Computed values

With LAK on r2SCAN geometries, we obtain for diamond-structure Ge (Fd-3m) in which O replaces 1.56% of the atoms (N_O = 6.8×10²⁰ cm⁻³) (periodic array of neutral dopants, at the undoped r2SCAN lattice, site symmetry mm2, no spin-orbit coupling, conduction band edge taken at L) (remark: not checked against measurements; another form is close in energy, and other methods may prefer it) a calculated mean energy of the in-gap impurity band above the valence band maximum of 0.21 eV, a calculated low-energy edge of the impurity band in the forbidden gap, measured from the VB top of -0.05 eV, a calculated E_top − E_VBM for the impurity band in the gap of 0.48 eV, an in-gap impurity band (IB) occupancy of 1 %, an O-projected weight of the in-gap impurity band of 3 % and an in-gap IB weight on the NN atoms of O of 40 %.
With HSE06 on r2SCAN geometries, we obtain for Sn_Zn-doped MgZnO2 (Pmc21) at 6.25% site fraction, 1.3×10²¹ Sn/cm³ (non-SOC calculation, ordered alloy host at its undoped r2SCAN lattice constants, periodic neutral impurity array) (remark: not checked against measurements) a calculated mean energy of the in-gap impurity band above the valence band maximum of 2.11 eV, a calculated low-energy edge of the impurity band in the forbidden gap, measured from the VB top of 1.92 eV, a calculated E_top − E_VBM for the impurity band in the gap of 2.16 eV, an in-gap impurity band (IB) occupancy of 100 %, a Sn-projected weight of the in-gap impurity band of 32 % and an in-gap IB weight on the NN atoms of Sn of 50 %.